We ran rev-vdW-DF2 on substitutional Zr at a site 2.1 Å below the Cu(111) surface and found that its perpendicular height of zirconium measured from the outermost atoms of the clean surface is -1.79 Å, its Zr displacement from the ideal lattice site is 0.26 Å, its shortest d(Zr–Cu) is 2.61 Å, its Bader charge on Zr is 1.38 e and its largest atomic displacement in the host lattice is 0.35 Å.

When substitutional Zr at the Co site 3.0 Å below the Co/Si-terminated CoSi(100) surface is calculated with rev-vdW-DF2, the perpendicular height of zirconium measured from the outermost atoms of the clean surface is -2.50 Å, the Zr displacement from the ideal lattice site is 0.58 Å, the shortest d(Zr–Co) is 2.51 Å, the shortest d(Zr–Si) is 2.56 Å, the Bader charge on Zr is 1.32 e and the largest atomic displacement in the host lattice is 0.94 Å.